Computed values

the reaction MoO2(acac)2* → MoO2(CH3C(O)CHC(CH2)O)(acac)* + H* on Mo(321) precovered with 5.4 CO per nm² (1.67 nm² cell, acac: acetylacetonate) was studied in harmonic transition-state theory on optB88-vdW//rev-vdW-DF2 (remark: the same calculation in rev-vdW-DF2 missed its lab check on clean surfaces' barriers; the surface itself rearranges; the layer rearranges into a higher form than its reference, and a lower one may exist; may be too fast, as any rise to the separated fragments isn't counted), where its log10(k_1/s⁻¹), forward step, T = 200 °C equals 2.9, its log10(k_1/s⁻¹), forward step, T = 300 °C equals 4.6, its log10(k_1/s⁻¹), forward step, T = 400 °C equals 5.9 and its base-10 logarithm of the reaction probability per incident gas molecule at 300 °C, if not blocked by the layer equals 0.0.

Within harmonic transition-state theory on RPBE//rev-vdW-DF2, the reaction Al(dmap)I* → AlI* + dmap* on Al-terminated Ni2Al3(10-11) (dmap: 1-dimethylamino-2-propoxide) (remark: DFT didn't follow the whole path) is found to have a log10(k_1/s⁻¹), forward step, T = 200 °C of 5.5, a log10(k_1/s⁻¹), forward step, T = 300 °C of 6.8, a log10(k_1/s⁻¹), forward step, T = 400 °C of 7.8 and a log10 of the reverse rate constant in s⁻¹ at 300 °C, per site at unit coverages of 4.8.

the reaction Rh(C2H4)2(Cp)* + O* → Rh(cyclo[CCHCHCHCH])(C2H4)2* + OH* on Rh(211) precovered with 7.9 O per nm² (1.78 nm² cell) was studied in harmonic transition-state theory on rev-vdW-DF2 (remark: this method missed its lab check on clean surfaces' barriers; the layer rearranges into a higher form than its reference, and a lower one may exist; an adsorbate's ring lies on the surface, and has nearly left its metal; an adsorbed state may be short-lived; may be too fast, as any rise to the separated fragments isn't counted), where its log10(k_f/s⁻¹) at 200 °C, per site at unit coverages equals 0.6, its log10(k_f/s⁻¹) at 300 °C, per site at unit coverages equals 2.8 and its log10(k_f/s⁻¹) at 400 °C, per site at unit coverages equals 4.3.

the reaction Ir(MeCp)(cod)* → Ir(cyclo[CCH2CH2CHCHCH2CH2CH])(MeCp)* + H* on Ir(211) (cod: 1,5-cyclooctadiene) was studied in harmonic transition-state theory on rev-vdW-DF2 (remark: this method missed its lab check on barriers; an adsorbate's ring lies on the surface, and has nearly left its metal), where its log10(k_1/s⁻¹), forward step, T = 200 °C equals 10.7, its log10(k_1/s⁻¹), forward step, T = 300 °C equals 11.1, its log10(k_1/s⁻¹), forward step, T = 400 °C equals 11.4 and its log10 of the reverse rate constant in s⁻¹ at 300 °C, per site at unit coverages equals -3.1.

the reaction HCOOH* → HCOO* + H* on Ru(10-15) precovered with 0.6 cymene per nm² (1.69 nm² cell, cymene: p-cymene) was studied in harmonic transition-state theory on r²SCAN+rVV10//rev-vdW-DF2 (remark: the same calculation in rev-vdW-DF2 missed its lab check on clean surfaces' barriers; an adsorbed state may be short-lived; the search may have missed a lower arrangement of the layer), where its log10(k_1/s⁻¹), forward step, T = 200 °C equals 8.7, its log10(k_1/s⁻¹), forward step, T = 300 °C equals 9.5 and its log10(k_1/s⁻¹), forward step, T = 400 °C equals 10.1.

Within harmonic transition-state theory on r²SCAN+rVV10//rev-vdW-DF2, the elementary step SiH2SiH2SiH2* + * → SiH2SiH2* + SiH2* on Si-terminated Mo5Si3(110) (remark: the same calculation in rev-vdW-DF2 missed its lab check on barriers; the saddle has no imaginary mode on a rigid slab) is found to have a log10(k_1/s⁻¹), forward step, T = 200 °C of 4.9, a log10(k_1/s⁻¹), forward step, T = 300 °C of 6.2, a log10(k_1/s⁻¹), forward step, T = 400 °C of 7.2 and a log10 of the reverse rate constant in s⁻¹ at 300 °C, per site at unit coverages of 7.5.

Within harmonic transition-state theory on r²SCAN+rVV10//rev-vdW-DF2, the reaction SiCl4* → SiCl3* + Cl* on Ni/Si-terminated NiSi(111) precovered with 1.9 Me-amd per nm² (1.54 nm² cell, Me-amd: N,N'-dimethylacetamidinate) (remark: the same calculation in rev-vdW-DF2 missed its lab check on clean surfaces' barriers; the search may have missed a lower arrangement of the layer; the saddle is mainly another motion than the bond's breaking; may be too fast, as any rise to the separated fragments isn't counted) is found to have a log10(k_1/s⁻¹), forward step, T = 200 °C of 4.3, a log10(k_1/s⁻¹), forward step, T = 300 °C of 5.8, a log10(k_1/s⁻¹), forward step, T = 400 °C of 6.8 and a base-10 logarithm of the reaction probability per incident gas molecule at 300 °C, if not blocked by the layer of -5.5.

the surface reaction cyclo[CH2CH2CH2CH2CH2CH]* -> cyclo[CH2CH2CH2CH2CHCH]* + H* on the (131) face of C54 TiSi2, Si/Ti-terminated, in the a < b < c setting was studied in harmonic transition-state theory on r²SCAN+rVV10//rev-vdW-DF2 (remark: the same calculation in rev-vdW-DF2 missed its lab check on barriers), where its log10(k_1/s⁻¹), forward step, T = 200 °C equals 5.3, its log10(k_1/s⁻¹), forward step, T = 300 °C equals 6.8, its log10(k_1/s⁻¹), forward step, T = 400 °C equals 7.9 and its log10 of the reverse rate constant in s⁻¹ at 300 °C, per site at unit coverages equals 9.5.